Computed values

At the CCSD(T)//ωB97X-D3(BJ) level, the gas-phase dissociative ionization e⁻ + SeH(OEt) → SeH⁺ + OEt + 2 e⁻ (remark: not checked against measurements; a structure keeps a stray imaginary mode) shows a thermodynamic threshold energy at 0 K of 11.95 eV.

According to r2SCAN+rVV10, the 4H polytype of AgNbO₃ (stress-free, space group Ama2) (remark: not checked against measurements; the 4H hexagonal cell's phonons weren't tested) has a length of the shortest cell axis of 5.686 Å, an intermediate unit-cell dimension of 5.847 Å, a max(a, b, c) of 9.722 Å, a V/Z of 70.60 Å^3 and a maximum atomic offset with respect to the ideal structure of 2.43 Å.

At the r2SCAN+rVV10 level, antipolar orthorhombic (Pbca) HfO2 with Ba on 3.12% of the cation sites and compensating vacancies on 1.56% of the O sites (clamped to the polar phase's (001) plane at 0% biaxial strain, in its own lowest orientation, one quasi-random Hf31BaO63 cell) (remark: not checked against measurements) shows an energy relative to the polar o-phase (Pca2_1) film of -19.0 meV per formula unit.

According to optB88-vdW//rev-vdW-DF2, an adlayer of Cp on Si-terminated hexagonal MoSi2(10-11) (1.07 nm² cell) (remark: not checked against measurements) has an adsorbate formation energy averaged over the layer, 0.9 nm⁻², with chemical potentials set by CH₄(g) and H₂(g) of 5.36 eV, an adsorbate formation energy averaged over the layer, 1.9 nm⁻², with chemical potentials set by CH₄(g) and H₂(g) of 5.47 eV, an adsorbate formation energy averaged over the layer, 2.8 nm⁻², with chemical potentials set by CH₄(g) and H₂(g) of 5.59 eV, an adsorbate formation energy averaged over the layer, 3.7 nm⁻², with chemical potentials set by CH₄(g) and H₂(g) of 5.60 eV and an adsorbate formation energy averaged over the layer, 5.6 nm⁻², with chemical potentials set by CH₄(g) and H₂(g) of 6.20 eV.

According to LAK ΔSCF on r2SCAN geometries, a Ga atom (neighbours O at 1.79, 1.84 and 1.86 Å; H at 1.65 Å; nearest metal Zn at 2.98 Å; 1.65 Å from the defect) at an O vacancy holding one H (charge +1; as H on metal; the missing O was bonded to 2 Ga and 1 Zn; nearest metals Ga at 1.8 Å, Zn at 1.9 Å, Zn at 2.5 Å, Ga at 3.2 Å and Zn at 3.6 Å) in amorphous Ga-Zn oxide (Ga:Zn = 1:2) (remark: not checked against measurements; a learned potential made the glass; includes a lasting rearrangement of the glass; without the cell's charged background, about 0.2 eV higher per unit of positive charge) has a ΔBE(Ga 2p) relative to the Ga mean in the defect-free film of -0.07 eV.

At the r2SCAN+rVV10 level, the reaction O-AlEt2* + NH3 → O-AlEt(NH2)* + C2H6 (co-reactant's ligand exchange; following O-H* + AlEt3 → O-AlEt2* + C2H6; the grafted Al is bonded to one O and one OH of the surface) on α-cristobalite SiO2(101) with 4.9 single silanols per nm² (1.63 nm² cell) shows a zero-point energy correction to the activation energy from the adsorbed state of -0.11 eV, a ΔE_ZPE of the TS with respect to the separated reactants of 0.02 eV, a ΔE_ZPE of adsorption, prior to reaction of 0.13 eV and a change in the reaction energy on including ZPE, for separated reactants going to separated products of 0.09 eV.

At the r2SCAN+rVV10 level, anatase TiO₂ co-doped with 1 Sc substituting for Ti and 1 interstitial H per 16 formula units (lowest-energy configuration found, zero stress, space group Pm, axes of the ideal anatase cell with a ≤ b) (remark: not checked against measurements; includes local shifts around the defects) shows a mean Ti polar displacement along the a axis of 0.013 Å, a mean polar off-centring of titanium along the b axis of 0.000 Å, a mean Ti polar displacement along the c axis of 0.005 Å and a formal-charge ionic polarization of 1.3 μC/cm2.

According to ωB97M-V//r2SCAN+rVV10, Ti(OMe)4 adsorbed on a free monolayer of MoS2 (non-dissociative adsorption, θ = 0.72 nm⁻²) (remark: not checked against measurements; counts from the monomer, though the vapour can be largely dimers) has an adsorption energy (negative if bound) of -0.75 eV.

According to scalar-relativistic PBE0, an isolated pair of neutral Ag and Au atoms (lowest electronic state found, head-on collision, by centre-of-mass energy) (remark: not checked against measurements) has an apsis of the collision at 1000 eV of 0.749 Å and an apsis of the collision at 3000 eV of 0.551 Å.

At the transition-state theory on rev-vdW-DF2//r2SCAN+rVV10 level, tricarbonyl(trimethylenemethane)ruthenium adsorbed on a full inhibitor layer of aniline (bound by aniline → C6H6N* + H*; 2.7 per nm²), less one molecule per cell, on bare NiSi(010) surface, indexed in Pnma with b as the shortest axis (lateral cell area: 1.13 nm²) (remark: not checked against measurements; the slab has a lower form; with estimated vibrations) shows an Arrhenius activation energy Ea,des for desorption of the intact molecule, T = 250 °C of 0.67 eV, a log10 of the first-order rate constant for molecular desorption in s⁻¹ at 150 °C of 9.6, a log10 of the first-order rate constant for molecular desorption in s⁻¹ at 250 °C of 11.1 and a log10 of the first-order rate constant for molecular desorption in s⁻¹ at 350 °C of 12.1.

According to HSE06, wurtzite AlN with Ge on 18.8% of the cation sites and compensating vacancies on 6.25% of the cation sites (stress-free, one quasi-random Al36Ge9N48 cell) (remark: the same calculation in r2SCAN+rVV10 missed its lab check) has a high-frequency dielectric constant perpendicular to the c axis of 4.29 and an ion-clamped dielectric constant parallel to c of 4.44.

At the ωB97M-V//ωB97X-D3(BJ) level, the reaction InFCl⁺(g) → InF⁺(g) + Cl(g) (remark: not checked against measurements) shows an E_diss at 0 K of 3.25 eV.